Compound & Case & Theory & Remark & Electron affinity χ [eV] \\
\hline
GeSb2Te4 & sheet, two layers, turned 180°, Te over a deeper Te & DFT-HSE06 & doubtful: the step to a band edge, which was taken from another method's bands, may not hold here & 4.13 \\
Bi2Se3 & sheet, two layers, parallel, Se over Se & DFT (LDA) & - & 5.18 \\
Zn2PBr & sheet, two layers, parallel, Br over Zn & PBE+D3(BJ) & doubtful & 3.97 \\
tungsten(IV) telluride & isolated sheet, two layers, turned 180°, Te over a hollow & DFT-r2SCAN & - & 3.64 \\